Calculated properties

| formula | symmetry | case | method | remark | ⁶⁷Zn principal hyperfine coupling constant (smallest in magnitude) [MHz] | middle ⁶⁷Zn A-tensor principal value (ordered by magnitude) [MHz] | largest-magnitude principal value of the ⁶⁷Zn hyperfine tensor [MHz] |
|---|---|---|---|---|---|---|---|
| wurtzite ZnO | P63mc | Li on Zn's site next to a vacancy of Zn, charge -2, spin 1/2, about C1 symmetry, nucleus: Zn with 4 O at 1.93 to 1.98 Å, 1.97 Å from the atom with the most spin | HSE06 | the isotropic part lacks core polarization | -16.1 | -21.2 | -23.5 |
| ZnGaInO$_4$ | P2/m | Mn at the Ga position, Ga and Zn ordered in rows, charge +2, spin 1, about Cs symmetry, nucleus: Zn with 4 O at 1.95 to 2.12 Å, 3.38 Å from the atom with the most spin, mean of 2 alike | HSE06 | the isotropic part lacks core polarization | 2.27 | 2.86 | 3.15 |
| diamond cubic Si | Fd$\bar{3}$m | Zn substitutional neighboring an interstitial F atom, charge 0, spin 1/2, about Cs symmetry, nucleus: Zn with 1 F at 2.07 Å and 3 Si at 2.32 to 2.51 Å, part of the defect, 2.51 Å from the atom with the most spin | HSE06 | the isotropic part lacks core polarization | -6.16 | -40.7 | -43.0 |